DFT results

We ran r²SCAN+rVV10 on orthorhombic tungsten dioxydichloride (WO2Cl2) [Pmc2_1, orthorhombic] (uniaxial ε_[100] = -3%, ε⊥ = 0) (remark: doubtful) and found that its hole effective mass mh* harmonically averaged over directions is 1.573 m0.
When beta-silicon nitride (under biaxial strain of +1% in the (0001) plane) is calculated with GGA-PBEsol, the hole effective mass mh* harmonically averaged over directions is 1.066 m0, the total energy per atom referenced to zero strain is 3.452 meV atom⁻¹ and the average in-plane stress (σxx + σyy)/2 (tensile > 0) is 5.411 GPa.
We ran revPBE on InGaAlN3 [Cm] (+2.4% biaxial strain in the (010) plane) and found that its hole effective mass mh* harmonically averaged over directions is 0.414 m0.
When ZnTlGaO4 [R3m] (-2% uniaxial strain along [11-20]) is calculated with vdW-DF-cx, the hole effective mass mh* harmonically averaged over directions is 0.567 m0.